{"compound": "Li3CaCrN3", "space_group": "R-3", "method": "r²SCAN", "shortest Cr–N bond length [Å]": 1.76, "shortest Li–N bond length [Å]": 1.99, "shortest Ca–N bond length [Å]": 2.50}
{"compound": "C5H11CoNO7S", "space_group": "P21", "method": "r2SCAN+rVV10", "rate of change of the band gap with pressure [meV/GPa]": -4.9, "theoretical band-gap deformation potential dE_g/d ln V [eV]": 0.13, "theoretical rate of change of the minimum vertical gap with the natural logarithm of volume [eV]": 0.12, "volume scaling exponent of the magnetic moment": -0.01, "bulk modulus [GPa]": 26.7}